Computed values

[r2SCAN meta-GGA] Ca5SiO4(PO4)2 in P212121, orthorhombic: hole effective mass along [010] = 25 mₑ, m_h* along a = 31 mₑ
[r2SCAN meta-GGA] Y3PtIn3Si2 in P-62m, hexagonal: computed bandgap = 0.00 eV
[r²SCAN+U] SrGaUO5 in C2/c, monoclinic: magnetization M = 0.00 μB/atom
[r2SCAN meta-GGA] Ba3LaBi2O9 in P-3m1, trigonal: E_form = -2.35 eV atom⁻¹
[r²SCAN+U] CoGeAsO6 in C2/c, monoclinic: mean Co Bader volume = 8.0 Å3, mean Ge Bader volume = 5.9 Å3, mean As Bader volume = 5.7 Å3, mean O Bader volume = 11.1 Å3
[r²SCAN+U] Ba2CoF6 in P-1, triclinic: volume per atom = 15.1 Å3/atom
[r2SCAN meta-GGA] Hf3Zr3AlSb2 in P-62m: mean Hf Bader volume = 18.9 Å3, mean Zr Bader volume = 18.3 Å3, mean Al Bader volume = 22.0 Å3, mean Sb Bader volume = 31.3 Å3
[HSE06 hybrid DFT] C9H20N2O4 in Cmc21: computed direct band gap = 5.64 eV, computed E_g (with SOC) = 5.64 eV